Task: estimate the rev-vdW-DF2 result for Mo(C6H6)2 adsorbed on Mo(321).
Answer: shortest Mo_ads–Mo_surf distance 2.59 angstrom, minimum adsorbate–surface C–Mo distance 2.16 angstrom, longest Mo–C bond in the adsorbed species 2.69 angstrom and largest C-C bond length inside the adsorbate 1.52 angstrom